DFT results

We ran rev-vdW-DF2//r2SCAN+rVV10 on the reaction HI(g) → I(surface) + 1/2 H2(g) on Cu(111) slab, initially bare, with I surface coverage of 4.6 atoms per square nanometre (0.66 nm^2 surface supercell) (remark: r2SCAN+rVV10 missed its lab check) and found that its mean differential reaction energy over the range from zero to this coverage is -1.72 eV.
We ran rev-vdW-DF2 on CHNCC(ads) → CCNC(ads) + H(ads) on CoAl(110) with mixed Al/Co termination (remark: the program warned about an electronic state) and found that its stretched C-H bond length in the TS geometry (bond breaking) is 1.52 Å, its magnitude of the imaginary vibrational wavenumber at the saddle point, slab kept rigid is 589 1/cm, its transition-state net Bader charge of the adsorbate is -1.62 e and its zero-point vibrational energy correction to the forward reaction barrier is -0.17 eV.